| Compound | Space group | System | Theory | Remark | Result |
|---|---|---|---|---|---|
| barium tetragermanate-type BaO$_9$Si$_4$ | P321, No. 150 | barium self-interstitial, in the growth that favours it most | r2SCAN with HSE06 band edges | further charges may be stable | energy of defect formation with the Fermi level at the gap centre 3.08 eV |
| film of rhombohedral Ge$_4$As$_2$Te$_7$(0001) on rhombohedral SnSb$_2$Te$_4$(0001) | - | - | r2SCAN+rVV10 | - | interface dipole 0.16 eV |
| Sc3Au2Sn3 | P-62m | - | r²SCAN | - | Au NQCC (absolute value) 106 MHz; highest Au NQR frequency 53.0 MHz |
| B$_6$Co$_2$IrY$_2$ | Cmmm, No. 65 | - | r²SCAN | - | Ir-site V$_{zz}$ -27.9 ×10²¹ V/m²; (V$_{xx}$ − V$_{yy}$)/V$_{zz}$ at the Ir site 0.61; Ir NQCC (absolute value) 551 MHz; highest Ir NQR frequency 292 MHz |
| KO$_{12}$P$_3$Sn$_4$ | R3c, No. 161 | - | r²SCAN | - | u$_{rms}$ of K along c at 298 K 0.132 Å; 298 K rms displacement ⟨u_⊥c²⟩^(1/2) of potassium atoms 0.122 Å; u$_{rms}$ of Sn along c at 298 K 0.134 Å; 298 K rms displacement ⟨u_⊥c²⟩^(1/2) of tin atoms 0.129 Å; u$_{rms}$ of P along c at 298 K 0.111 Å; 298 K rms displacement ⟨u_⊥c²⟩^(1/2) of phosphorus atoms 0.109 Å |
| CsCl-type CoSc | - | - | r²SCAN | - | AFM–PM transition temperature T$_N$ 288 K; magnetic transition temperature from mean-field theory (MFT) 430 K; width of the magnon spectrum 506 meV; spin-wave velocity v$_{sw}$ (maximum) 83 km s⁻¹ |
| Sc3Mn3Al7Si5 | P63/mmc | - | r²SCAN | The state that began with all its spins parallel has moments of quite other sizes, and lies 6.0 meV per spin above this order in r2SCAN, which is far less than in the model. So its spins don't follow the model, and none of these values can be relied on | mean spins by Hirshfeld partitioning (Mn) 0.60 μB |
| CrSe$_3$Ti | P2$_1$/m, No. 11 | - | r2SCAN + SOC | - | magnetic anisotropy energy density 0.18 MJ/m³; MAE 0.057 meV per magnetic atom; magnetic anisotropy field H$_K$ 0.99 T; magnetic hardness parameter κ 1.05; upper limit of the energy product 40 kJ/m³ |
| CoFeInNb | F-43m, No. 216 | - | r2SCAN + SOC | - | magnetic anisotropy energy density -0.42 MJ/m³; MAE -0.077 meV per magnetic atom |
| AuBa$_2$IrN | P4/mmm, No. 123 | - | r2SCAN+rVV10 | - | fraction of daylight transmitted by a 10-nm-thick film 41 % |
| AuCeFrSe$_3$ | Cmcm, No. 63 | 197Au Mössbauer spectrum | r2SCAN+rVV10 | - | quadrupole splitting (QS) at the Au site -0.98 mm/s; Au-site V$_{zz}$ -9.23 ×10²¹ V/m²; (V$_{xx}$ − V$_{yy}$)/V$_{zz}$ at the Au site 0.01 |
| MgS | R3m, No. 160 | - | r²SCAN | - | u$_{rms}$ of Mg along c at 298 K 0.113 Å |
| film of tetragonal niobium phosphide (001) on monoclinic niobium diantimonide (20-1) | - | - | r2SCAN+rVV10 | the work of separation and contact potential missed their lab checks | W$_{sep}$ 1.73 J/m^2; V$_{CPD}$ -0.23 eV |
| cubic cadmium sulfide (100) on top of pyrite-type platinum diarsenide (100) | - | - | r2SCAN+rVV10 with HSE06 band edges | - | valence band offset E$_v$(CdS) − E$_v$(PtAs$_2$) -1.54 eV; conduction band offset E$_c$(CdS) − E$_c$(PtAs$_2$) -0.07 eV |
| AuCuIn$_2$Se$_4$ | I-42m, No. 121 | - | r2SCAN+rVV10 | - | Au-site V$_{zz}$ 1.29 ×10²¹ V/m²; (V$_{xx}$ − V$_{yy}$)/V$_{zz}$ at the Au site 0.00 |
| AlIrO$_6$Sr | P312, No. 149 | - | HSE | - | calculated minimum direct energy gap 0.99 eV |